At the DFT-r2SCAN level, Ni diffusion along the symmetric tilt grain boundary of hcp Ru with boundary plane (10-12) and tilt axis [1-210] (remark: this method missed its lab check; may depend on the cell's width) shows an activation energy in the easiest direction minus the bulk value of -0.90 eV and a lowest grain-boundary diffusion activation energy relative to bulk, including the segregation energy of -1.46 eV.
According to DFT-PBEsol, Zn diffusion along the Σ13 (320)[001] symmetric tilt grain boundary in fcc Cu (remark: the same calculation in r2SCAN missed its lab check; may depend on the cell's width) has an activation energy in the easiest direction minus the bulk value of -1.15 eV and a lowest grain-boundary diffusion activation energy relative to bulk, including the segregation energy of -1.34 eV.
At the DFT-r2SCAN level, Au boundary self-diffusion along the Σ5 (210)[001] symmetrical tilt GB in fcc Au (remark: this method missed its lab check; may depend on the cell's width) shows an activation energy in the easiest direction minus the bulk value of -0.41 eV.